DFT results

ordered In0.8Ga0.2P0.2As0.8 (R3m); DFT-PBEsol (remark: without LO-TO splitting); maximum zone-center phonon frequency (no LO-TO splitting): 339 cm^-1
In2Ga3P5 (R3m); PET-OMat-S (machine-learned potential) (remark: without LO-TO splitting); maximum zone-center phonon frequency (no LO-TO splitting): 362 cm^-1
ordered WGe0.5Si1.5 (Amm2); DFT-PBEsol (remark: without LO-TO splitting); maximum zone-center phonon frequency (no LO-TO splitting): 423 cm^-1
AlGa2NP2 (Imm2); PET-OMat-S (machine-learned potential) (remark: without LO-TO splitting); maximum zone-center phonon frequency (no LO-TO splitting): 491 cm^-1
WPBr (R3m); PBE+D3(BJ) (remark: without LO-TO splitting); maximum zone-center phonon frequency (no LO-TO splitting): 398 cm^-1
ordered Cs0.5Rb0.5Cl (P4/mmm); DFT-PBEsol (remark: without LO-TO splitting); maximum zone-center phonon frequency (no LO-TO splitting): 130 cm^-1
SnMgAs2 (R3m); SevenNet-l3i5 (machine-learned potential) (remark: without LO-TO splitting); maximum zone-center phonon frequency (no LO-TO splitting): 272 cm^-1
Au4N3F3 (C2); DFT-PBE (remark: without LO-TO splitting); maximum zone-center phonon frequency (no LO-TO splitting): 611 cm^-1
ordered PbSe0.8Te0.2 (C2/m); PET-OMat-S (machine-learned potential) (remark: without LO-TO splitting); maximum zone-center phonon frequency (no LO-TO splitting): 128 cm^-1
CuCoTe4 (P21/c); MACE-MPA-0 (machine-learned potential) (remark: without LO-TO splitting); maximum zone-center phonon frequency (no LO-TO splitting): 210 cm^-1
Al2Ni3Ti (P-3m1); PET-OMat-S (machine-learned potential) (remark: without LO-TO splitting); maximum zone-center phonon frequency (no LO-TO splitting): 314 cm^-1
AlGa2As2Sb (I-4m2); PET-OMAD-S (machine-learned potential) (remark: without LO-TO splitting); maximum zone-center phonon frequency (no LO-TO splitting): 350 cm^-1
HgZnSe2 (P3m1); Stillinger-Weber (force field) (remark: without LO-TO splitting); maximum zone-center phonon frequency (no LO-TO splitting): 317 cm^-1
Nb2TiN3 (Cmcm); DFT-PBEsol (remark: without LO-TO splitting); maximum zone-center phonon frequency (no LO-TO splitting): 693 cm^-1
AgCo2 (I4/mmm); PET-OMat-S (machine-learned potential) (remark: without LO-TO splitting); maximum zone-center phonon frequency (no LO-TO splitting): 241 cm^-1
MoW6 (R-3); EAM (force field) (remark: without LO-TO splitting); maximum zone-center phonon frequency (no LO-TO splitting): 244 cm^-1